When a Si dangling bond (backed by three Si) with added OH near the interface of HfO2 on Si(001) (distance from interface 1 0.6 Å, within Si, upper (001) face adjoining HfO2) is calculated with HISS (remark: one site in one model; the site was built around H, so may be tight; a lower structure may be missing; not checked against measurements), the passivation reaction energy (negative if exothermic) exchanging atoms with O2 molecules and H2 molecules (Fermi level at mid-gap of Si) is -4.14 eV and the reaction energy ΔE of defect + H2O → passivated defect + 1/2 H2 (Fermi level at Si midgap, negative when exothermic) is -1.38 eV. When the aqueous equilibrium [Sn(OH)6]²⁻ + H3PO4 ⇌ [Sn(HPO4)(OH)4(H2O)]²⁻ + H2O (ligand, in any protonation state: phosphate) is calculated with PBE0-D3(BJ)/SMD//B3LYP-D4 with no outer waters (remark: not checked against measurements, and ωB97M-V/SMD's mean absolute error on binding constants is 8.1 log units), the decadic logarithm of K_eq at 25 °C is 18.8.